Computed values

[r2SCAN+rVV10] amorphous GeS2, one CH4 molecule (remark: not checked against measurements; a learned potential made the glass; in some cells the top is approximate, as no saddle converged, or what the saddle joins is unconfirmed, or the barrier is only a lower bound for its path, or one of the path's saddles is unconfirmed, so the barrier may be too low): median permeation barrier over 5 cells (highest point on the lowest-barrier path through the glass, relative to the free gas) = 0.60 eV, E_top − E_gas for permeation, ZPE included (highest point of the easiest path through the glass above the free-gas level, 5-cell median) = 0.65 eV, overall diffusion barrier along the optimal minimum-energy path (MEP) through the glass, referenced to the lowest-energy site (5-cell median) = 0.83 eV, ZPE-corrected Ea for diffusion (energy maximum on the lowest-barrier route through the amorphous solid, relative to the deepest site, median of 5 cells) = 0.88 eV
[rev-vdW-DF2 on r2SCAN+rVV10 geometries] amorphous TiSi2O6, one He atom, at one cell's bottleneck, in a ring of 3 Ti, 3 Si and 6 O atoms, centred 2.24 Å from the nearest atom of the undisturbed glass, closest contact He to O 2.38 Å (remark: not checked against measurements; a learned potential made the glass): overall permeation barrier along the optimal minimum-energy path (MEP) through the glass, referenced to the isolated gas species = 0.33 eV, diffusion activation energy ED (maximum along the most favourable pathway through the glass, measured from the most stable site) = 0.39 eV